Computed values

When Ca1 K1 Sb1 (P4/nmm) is calculated with DFT (r2SCAN), the net spin moment is 0.00 μB per atom.
We ran DFT (r2SCAN) on Co9 Ga3 Ge2 Nb5 (R3m) (remark: the magnetic order is undecided) and found that its net spin moment is 0.47 μB per atom.
When antifluorite K2ReBr6 (Fm-3m) is calculated with r2SCAN+rVV10, the net spin moment is 0.00 μB per atom.
We ran hybrid DFT (HSE06) on Na2BaO2 (I-42d) and found that its net spin moment is 0.00 μB per atom.